Compound; Symmetry; Method; Result
Mg7ZnS6SeTe; Cm, monoclinic; SevenNet-l3i5+D3(BJ) (machine-learned potential); "G_VRH 16.08 GPa; Hill-averaged Young's modulus 44.02 GPa; maximum phonon frequency at Γ (simulation cell) 392.6 1/cm; ΔH_mix relative to Zn8S6SeTe (Cm) and Mg8S6SeTe (Cm) 11.99 meV atom⁻¹; Hill-averaged Poisson ratio 0.369; isotropic aggregate VP 5.250 km s⁻¹"
Li3InGa; R3m, rhombohedral; PET-OMat-S (machine-learned potential); C44 23.42 GPa